DFT results

When Zn2SnPbPBi2Sb (P1, triclinic) (superlattice with 1/1 periodicity) is calculated with PET-OMat-S (machine-learned potential), the elastic Debye temperature is 167.4 K.
When purple gold (AuAl2) is calculated with hybrid DFT (HSE06) (remark: doubtful: it includes the strain energy of another functional's geometry), the formation energy is -0.46 eV/atom. Experiment gives it a formation enthalpy of -30.2 kcal/mol (298 K).
We ran PET-MAD-S 1.6 (machine-learned potential) on Zr2Cu2SnSiP2 (P-4m2, tetragonal) and found that its elastic constant C44 is 73.69 GPa, its highest zone-centre vibration of the computed cell is 339.5 cm⁻¹, its Poisson's ratio (Hill average) is 0.252, its longitudinal speed of sound in a polycrystal is 5.853 km/s, its transverse speed of sound in a polycrystal is 3.371 km/s and its elastic Debye temperature is 438.9 K.
We ran DFT (r2SCAN) on Sc2Ti2GaGe (P4/nmm) (2 + 2 superlattice) and found that its density is 4.827 g/cm³, its mean distance to the nearest neighbour is 2.775 Å, its lattice constant a is 3.919 Å, its lattice constant c is 14.69 Å, its mean distance from Ge to its 9 nearest neighbours is 2.800 Å and its mean distance from Ga to its 9 nearest neighbours is 2.805 Å.